Calculated properties

tetragonal PtRhVZn (space group P4mm) was studied in r2SCAN, where its largest spin moment within a sphere equals 1.05 μB.
monoclinic Au6MgMn (space group C2/m) was studied in r2SCAN, where its largest spin moment within a sphere equals 4.34 μB.
orthorhombic Mg14NiO16Zn (space group Pmmm) was studied in r²SCAN+U, where its largest spin moment within a sphere equals 1.67 μB.
Within r²SCAN+U, monoclinic Fe3Li4MnO8 (space group C2/m) is found to have a largest spin moment within a sphere of 3.98 μB.